DFT results

crystal & symmetry & case & functional & remark & isotropic ⁶⁷Zn hyperfine coupling a [MHz] & axial ⁶⁷Zn hyperfine coupling b (A∥ = a + 2b) [MHz] \\
\hline
wurtzite zinc oxide & P6$_{3}$mc, no. 186 & Ag$_{Zn}$–N$_{O}$ pair, charge +3, spin 1/2, about Cs symmetry, nucleus: Zn with 4 O at 1.91 to 2.00 Å, 4.39 Å from the atom with the most spin, mean of 2 alike & r²SCAN on HSE06 geometries & the isotropic part lacks core polarization & 1.05 & 0.10 \\